Calculated properties

| formula | space group | system | theory | remark | result | observed |
|---|---|---|---|---|---|---|
| V6IrGe | #200 | - | optB88-vdW | - | electronic DOS in a window of about ±0.4 eV centered on the Fermi energy 1.070 states/eV per atom | - |
| Sn4Se3STe4 | #8 | - | r2SCAN+rVV10 | - | electronic DOS in a window of about ±0.4 eV centered on the Fermi energy 0.243 states/eV per atom; energy relative to the composition-weighted average of SnSTe and SnSeTe in their P21/m forms 0.747 meV/atom | - |
| Ta2NbW5Ge2Si14 | #38 | two dopants in close proximity | PBEsol | - | electronic DOS in a window of about ±0.4 eV centered on the Fermi energy 0.236 states/eV per atom; pair binding energy (negative = bound) 0.019 eV | - |
| Nb2Pt2S6TeSe | Cm | - | GFN1-xTB (tight binding) | doubtful: it relaxed to a cell whose proportions differ from the given one's by over 8% | electronic DOS in a window of about ±0.4 eV centered on the Fermi energy 0.615 states/eV per atom; Γ-point frequency of the computational cell's topmost phonon branch 336.6 cm^-1 | - |
| Ta2NbW5 | Pmm2 | neutral W vacancy (site 2 of 3), 32-atom cell | HSE06 | - | electronic DOS in a window of about ±0.4 eV centered on the Fermi energy 0.633 states/eV per atom | - |
| rhodplumsite (Rh3Pb2S2) | - | In_Pb center (6-fold site), 1-in-8 replacement | r2SCAN | doubtful: the average over energy may be far from the value at the Fermi level itself, and can even change the other way | electronic DOS in a window of about ±0.4 eV centered on the Fermi energy 0.447 states/eV per atom | - |
| Ca4Ir | #141 | Ru_Ir center, 1-in-6 replacement | r2SCAN | - | electronic DOS in a window of about ±0.4 eV centered on the Fermi energy 0.563 states/eV per atom | - |
| SrRu2SiP | #107 | v_Sr× center, simulation box of 25 atoms | HSE06 | - | electronic DOS in a window of about ±0.4 eV centered on the Fermi energy 0.383 states/eV per atom | - |
| Pt5AgZn6 | #65 | v_Pt× center (site 1 of 3), simulation box of 36 atoms | HISS | - | electronic DOS in a window of about ±0.4 eV centered on the Fermi energy 0.188 states/eV per atom | - |
| Sc2AgSi2 | P4/mbm | neutral Xe interstitial, 30-atom cell | MS-PBEl | - | electronic DOS in a window of about ±0.4 eV centered on the Fermi energy 0.376 states/eV per atom | - |
| Hf4SnGe | #124 | Al_Ge center, with 25% aluminum | HSE03 | - | electronic DOS in a window of about ±0.4 eV centered on the Fermi energy 0.398 states/eV per atom | - |
| Hf4MoPd | #123 | - | PBEsol | - | electronic DOS in a window of about ±0.4 eV centered on the Fermi energy 1.137 states/eV per atom | - |
| LaCoBN | P4/nmm | Al substituting for B, 1 in 8 | vdW-DF-C09 | - | electronic DOS in a window of about ±0.4 eV centered on the Fermi energy 0.370 states/eV per atom | - |
| Y8Te | #189 | Bi_Y center (12-fold site), 1-in-24 replacement | r2SCAN+rVV10 | - | electronic DOS in a window of about ±0.4 eV centered on the Fermi energy 1.078 states/eV per atom | - |
| Ca3Ag7Zn2 | C2/m | neutral Ag-on-Ca antisite (20-fold site), 36-atom cell | PBEsol | - | electronic DOS in a window of about ±0.4 eV centered on the Fermi energy 0.448 states/eV per atom | - |
| PtSTe | #12 | - | r2SCAN+rVV10 | - | electronic DOS in a window of about ±0.4 eV centered on the Fermi energy 0.261 states/eV per atom | - |
| Ti4O5 | #87 | - | AM05 | - | electronic DOS in a window of about ±0.4 eV centered on the Fermi energy 0.503 states/eV per atom | - |
| SrNi4O8 | #166 | Mg_Ni center (site 1 of 2), with 25% magnesium | AM05 | - | electronic DOS in a window of about ±0.4 eV centered on the Fermi energy 0.090 states/eV per atom; net spin magnetization integrated over the cell 0.000 Bohr magnetons; largest atomic spin magnetic moment 0.000 Bohr magnetons | - |
| TaSnS3Se | #156 | - | revTPSS | doubtful | electronic DOS in a window of about ±0.4 eV centered on the Fermi energy 0.289 states/eV per atom | - |
| PtTe | #166 | As_Te center, 1-in-14 replacement | SG4 | - | electronic DOS in a window of about ±0.4 eV centered on the Fermi energy 0.455 states/eV per atom | - |
| Ta4Nb2C3 | #156 | - | revTPSS | - | electronic DOS in a window of about ±0.4 eV centered on the Fermi energy 0.328 states/eV per atom | - |
| L12 FePt3 | #221 | - | AM05 | not the ground state | electronic DOS in a window of about ±0.4 eV centered on the Fermi energy 1.147 states/eV per atom; spin polarization P close to the Fermi level -41.43 %; largest atomic spin magnetic moment 3.214 Bohr magnetons | ordered moment 3.3 μB (Cu3Au type, for Fe, 0 K, saturation moment) |
| Cu3SbSe4 | #215 | Sb_Se× center, simulation box of 32 atoms | r2SCAN | - | electronic DOS in a window of about ±0.4 eV centered on the Fermi energy 0.408 states/eV per atom | - |
| V3W5 | #123 | - | PBEsol | - | electronic DOS in a window of about ±0.4 eV centered on the Fermi energy 0.587 states/eV per atom | - |
| anti-ThCr2Si2-type La2BiO2 | - | Nb_La center, with 25% niobium | PBEsol | - | electronic DOS in a window of about ±0.4 eV centered on the Fermi energy 0.431 states/eV per atom | - |
| Mo4N3 | Imm2 | O substituting for N (site 2 of 2), 6.67% O | r2SCAN | - | electronic DOS in a window of about ±0.4 eV centered on the Fermi energy 0.427 states/eV per atom | - |
| V2CS2 | #164 | Va_C× center, simulation box of 35 atoms | HISS | - | electronic DOS in a window of about ±0.4 eV centered on the Fermi energy 0.280 states/eV per atom | - |
| Pd3S | #63 | - | HSE03 | - | electronic DOS in a window of about ±0.4 eV centered on the Fermi energy 0.332 states/eV per atom | - |
| Ca2Ag4Al5 | #69 | - | HSE12s | - | electronic DOS in a window of about ±0.4 eV centered on the Fermi energy 0.280 states/eV per atom | - |
| Ni2B (dinickel boride) | #62 | B_i× center, simulation box of 24 atoms | r2SCAN+rVV10 | - | electronic DOS in a window of about ±0.4 eV centered on the Fermi energy 0.455 states/eV per atom | - |
| Hf3TaN4 | #25 | - | r2SCAN | - | electronic DOS in a window of about ±0.4 eV centered on the Fermi energy 0.310 states/eV per atom | - |
| Ge2BiGaTe5 | #160 | Ge_Bi× center, simulation box of 36 atoms | r2SCAN+rVV10 | doubtful | electronic DOS in a window of about ±0.4 eV centered on the Fermi energy 0.301 states/eV per atom | - |